First-principles data

compound; system; functional; total spin moment ms of the cell [μ_B]; largest local spin magnetic moment μ_spin [μ_B]
palmierite-type strontium orthovanadate; Zn substitutional on vanadium (Zn_V), 1/4 substitution; DFT-PBEsol; 3; 0.633